First-principles data

| compound | symmetry | system | method | remark | result |
|---|---|---|---|---|---|
| α-quartz SiO<sub>2</sub>(0001) with a geminal silanol density of 9.7 nm⁻² | - | band of the symmetric C-H stretch of CH3 bonded to Si (3 modes per cell) at the reacting site after the step O-H* + SiMe3(NMe2) → O-SiMe3* + HNMe2, 1.4 nm² cell | r2SCAN+rVV10 | such values missed their lab check in r2SCAN+rVV10; the product may have lower forms | harmonic wavenumber (intensity-weighted mean) 3015 cm-1; anharmonic wavenumber (Morse estimate) 2888 cm-1; harmonic wavenumber with D in place of H 2167 cm-1 |
| H/Si(110) (H-capped everywhere but the reacting site) | - | band of the wag of BH2 bonded to two Ge (one mode per cell) at the reacting site after the step B2H6(g) → BH3* + BH3(g) (at two bonded surface atoms (bare Ge and bare Ge)), 1.3 nm² cell | PBEsol | the product may have lower forms | harmonic wavenumber 676 cm-1 |
| (0001)-oriented β-Si<sub>3</sub>N<sub>4</sub> with 6.0 NH<sub>2</sub> and 6.0 NH surface species per nm² | - | band of the symmetric N-H stretch of NH2 bonded to Hf (2 modes per cell) at the reacting site after the step N-Hf(NH2)(NEtMe)2* + NH3 → N-Hf(NH2)2(NEtMe)* + HNEtMe (earlier: Hf(NEtMe)4 binds at N-H and loses NEtMe as HNEtMe, then NH3 replaces the grafted group's NEtMe with NH2, releasing HNEtMe), 1.5 nm² cell | r2SCAN+rVV10 | such values missed their lab check in r2SCAN+rVV10; the product may have lower forms | harmonic wavenumber (intensity-weighted mean) 3494 cm-1; anharmonic wavenumber (Morse estimate) 3335 cm-1; harmonic wavenumber with D in place of H 2527 cm-1 |
| zinc selenide | - | vacancy-H pair (V<sub>Se</sub>–H<sub>i</sub>), charge -1, C2v symmetry, local vibrational mode: the 2nd highest of 3, a bend or wag of H across its bonds to Zn and Zn | RPBE at r2SCAN's lattice | the cell may be too small | harmonic wavenumber (64-site cell, one k-point) 591 cm-1 |
| GaAs(110) passivated with one OH group on every outermost Ga and one H atom on every outermost As | - | band of the O-H stretch of OH bonded to Ga (5 modes per cell) at the reacting site before the step O-H* + MoO2Cl2 → O-MoO2Cl* + HCl, 1.4 nm² cell | r2SCAN+rVV10 | - | harmonic wavenumber (intensity-weighted mean) 3777 cm-1; anharmonic wavenumber (Morse estimate) 3590 cm-1; harmonic wavenumber with D in place of H 2750 cm-1 |
| bare Al(111) | - | band of the skeletal bend at C bonded to three C and Ru (the lower in wavenumber of 2 such; 2 modes per cell) at the reacting site after the step Ru(dmbd)(CO)3 → Ru(dmbd)(CO)2* + CO* (dmbd = 2,3-dimethylbutadiene), 1.1 nm² cell | r2SCAN+rVV10 | such values missed their lab check in r2SCAN+rVV10; the product may have lower forms | harmonic wavenumber (intensity-weighted mean) 416 cm-1; harmonic wavenumber with D in place of H 373 cm-1 |
| adsorbate-free Ir(111) | - | band of the antisymmetric deformation of CH3 bonded to Al (2 modes per cell) at the reacting site before the step Cl* + AlMe2* → AlMe2Cl (earlier: AlMe2Cl monomer dissociates at its bond to Cl), 1.0 nm² cell | PBEsol | such values missed their lab check in r2SCAN+rVV10 | harmonic wavenumber (intensity-weighted mean) 1365 cm-1 |
| amorphous HfO<sub>2</sub> with 6.7 OH/nm² | - | band of the bend of OH bonded to two Hf (the highest in wavenumber of 4 such; one mode per cell) at the reacting site after the step O-H* + MoO2Cl2 → O-MoO2Cl* + HCl, 1.2 nm² cell | rev-vdW-DF2 | such values missed their lab check in r2SCAN+rVV10; one small patch, and a learned potential made the glass; the product may have lower forms | harmonic wavenumber 900 cm-1 |
| wurtzite ZnO | P63mc | S on O's site next to a vacancy of Zn, charge -2, Cs symmetry, further mode above the host's phonon bands: the highest of 3, largest on an O with 3 Zn as neighbours | r2SCAN | - | harmonic wavenumber 650 cm-1 |
| H-terminated Ge(111) (one H per surface Ge atom) | - | gain peak (mostly the Ge-H stretch of GeH bonded to three Ge; the lower in wavenumber of 2 such) in the infrared difference spectrum (after less before, reacting groups only, field normal to the surface, 20 cm-1 line width) of the step Ge-H* + SiMe3(NMe2) → Ge-SiMe3* + HNMe2, 1.2 nm² cell | r2SCAN+rVV10 | the product may have lower forms | harmonic wavenumber 2026 cm-1 |
| gallium nitride | - | Al-vacancy pair (Al<sub>Ga</sub>–V<sub>Ga</sub>), charge -2, C1 symmetry, local vibrational mode: the 3rd highest of 5 found about its light atoms, in a phonon gap | HSE06 at r2SCAN's lattice | its lab check passed, but had no case like this | harmonic wavenumber 461 cm-1 |
| bare Mo(110) | - | band of the symmetric Mo-Si stretch of SiH bonded to three Mo (2 modes per cell) at the reacting site after the step Si2H6 → SiH3* + SiH3*, 1.1 nm² cell | r2SCAN+rVV10 | such values missed their lab check in r2SCAN+rVV10; the product may have lower forms | harmonic wavenumber (intensity-weighted mean) 380 cm-1; harmonic wavenumber with D in place of H 372 cm-1 |
| amorphous InGaZnO<sub>4</sub> with 6.9 OH/nm² | - | band of the symmetric W-O stretch of O bonded to Ga and W (mixed with the Ga-O stretch of O bonded to Ga and W; one mode per cell) at the reacting site after the step O-H* + O-WF5* → (O)2WF4* + HF (earlier: WF6 binds at O-H and loses F as HF), 1.2 nm² cell | r2SCAN+rVV10 | such values missed their lab check in r2SCAN+rVV10; one small patch, and a learned potential made the glass; the product may have lower forms | harmonic wavenumber 909 cm-1; harmonic wavenumber with D in place of H 913 cm-1 |
| CuAu-type In<sub>0.5</sub>Ga<sub>0.5</sub>As | - | C-H pair (C<sub>As</sub>–H<sub>i</sub>), In and Ga in alternate (001) planes (the real alloy is mostly random), charge 0, Cs symmetry, local vibrational mode: the 2nd highest of 6, a bend or wag of H across its bond to C | r2SCAN | the structure may be metastable in r2SCAN | harmonic wavenumber 815 cm-1; harmonic wavenumber (64-site cell, one k-point) 828 cm-1; harmonic wavenumber (¹³C in place of ¹²C at the defect's C) 811 cm-1 |
| cadmium telluride | - | Ag-P pair (Ag<sub>Cd</sub>–P<sub>Te</sub>), charge +2, Cs symmetry, local vibrational mode: the 2nd highest of 4 | r2SCAN | the structure may be metastable in r2SCAN | harmonic wavenumber 265 cm-1; harmonic wavenumber (64-site cell, one k-point) 268 cm-1 |
| cubic Y2O3 | Ia-3 | Hf on Y's site next to interstitial O, charge -2, C1 symmetry, local vibrational mode: the 3rd highest of 3, mostly of atoms other than the defect's O | RPBE at r2SCAN's lattice | its lab check passed, but had no case like this; may lie within the host's longitudinal optical band | harmonic wavenumber 620 cm-1 |
| 2H-tungsten disulfide | - | C-vacancy pair (C<sub>S</sub>–V<sub>S</sub>), 2H polytype, at the measured lattice, charge -1, Cs but nearly C3v symmetry, local vibrational mode: the 2nd highest of 3, mainly a stretch of W-C | PBEsol | - | harmonic wavenumber 750 cm-1 |
| bare Ru(0001) | - | band of the Ru-C stretch of C bonded to O and Ru (one mode per cell) at the reacting site after the step Ni(CO)4 → Ni(CO)3* + CO*, 1.0 nm² cell | rev-vdW-DF2 | such values missed their lab check in r2SCAN+rVV10; the product may have lower forms | harmonic wavenumber 472 cm-1 |
| zinc-blende InP | F-43m | P on In's site next to interstitial H, charge +1, C3v symmetry, local vibrational mode: the 3rd highest of 9 found about its light atoms, 2-fold degenerate | RPBE at r2SCAN's lattice | further local modes may be missing | harmonic wavenumber (64-site cell, one k-point) 382 cm-1 |
| gallium phosphide | - | vacancy-H pair (V<sub>P</sub>–H<sub>i</sub>), charge -1, Cs symmetry, local vibrational mode: the highest of 3, mainly a stretch of Ga-H | r2SCAN | rough, as the stretch pulls hard on its neighbours | harmonic wavenumber 1583 cm-1; harmonic wavenumber (64-site cell, one k-point) 1583 cm-1; harmonic wavenumber (D in place of the defect's H) 1128 cm-1 |